Calculated properties

HSE06 on r²SCAN geometries run on amorphous ternary oxide containing gallium and zinc in a mole ratio of 5 to 1, Ga atom (neighbours O at 1.87, 1.88, 1.90, 1.95 and 2.18 Å; nearest metal Ga at 2.91 Å; 6.79 Å from the defect) at an O vacancy (charge +1; the missing O was bonded to 4 Ga; nearest metals Ga at 1.8 Å, Ga at 2.0 Å, Ga at 2.2 Å, Ga at 2.4 Å and Ga at 3.0 Å) (remark: not checked against measurements; a learned potential made the glass; this method's Ga and In couplings were 30 to 70% too small in two measured radicals; the isotropic part lacks core polarization; this form is never the stable one in HSE06) finished: ⁶⁹Ga isotropic hyperfine coupling constant = 100 MHz, principal hyperfine parameter A_ii(⁶⁹Ga), smallest by absolute value = 97.0 MHz, principal ⁶⁹Ga hyperfine coupling constant of intermediate magnitude = 97.0 MHz, ⁶⁹Ga hyperfine coupling A_zz (largest-magnitude principal value) = 106 MHz
HSE06 on r²SCAN geometries run on amorphous ternary oxide containing indium and gallium in a mole ratio of 1 to 5, Ga atom (neighbours O at 1.86, 1.87, 1.93, 1.95 and 2.17 Å; nearest metal Ga at 2.86 Å; 4.17 Å from the defect) at an O vacancy with one H 2.1 Å away (charge 0; as H on metal; the missing O was bonded to 3 Ga; the metals nearest to the vacant site are Ga at 1.7 Å, Ga at 2.2 Å, Ga at 2.4 Å, Ga at 3.2 Å and Ga at 3.4 Å) (remark: not checked against measurements; a learned potential made the glass; this method's Ga and In couplings were 30 to 70% too small in two measured radicals; the isotropic part lacks core polarization; this form is never the stable one in HSE06) finished: ⁶⁹Ga isotropic hyperfine coupling constant = 38.6 MHz, principal hyperfine parameter A_ii(⁶⁹Ga), smallest by absolute value = 36.9 MHz, principal ⁶⁹Ga hyperfine coupling constant of intermediate magnitude = 37.5 MHz, ⁶⁹Ga hyperfine coupling A_zz (largest-magnitude principal value) = 41.4 MHz
DFT (r2SCAN) run on underdense amorphous InGaZnO4 of density 5.24 g/cm³, Ga atom (neighbours O at 1.81, 1.83, 1.85 and 1.88 Å; nearest metal Ga at 3.15 Å; 4.76 Å from the defect) at an O vacancy holding one H (charge 0; as H on metal; the missing O was bonded to 2 Ga and 1 Zn; nearest metals Zn at 1.6 Å, Ga at 1.9 Å, Ga at 2.7 Å, Zn at 2.8 Å and Zn at 3.6 Å) (remark: not checked against measurements; a learned potential made the glass; this method's Ga and In couplings were 30 to 70% too small in two measured radicals; the isotropic part lacks core polarization; this form is never the stable one in HSE06) finished: ⁶⁹Ga isotropic hyperfine coupling constant = 58.6 MHz, principal hyperfine parameter A_ii(⁶⁹Ga), smallest by absolute value = 55.4 MHz, principal ⁶⁹Ga hyperfine coupling constant of intermediate magnitude = 56.2 MHz, ⁶⁹Ga hyperfine coupling A_zz (largest-magnitude principal value) = 64.3 MHz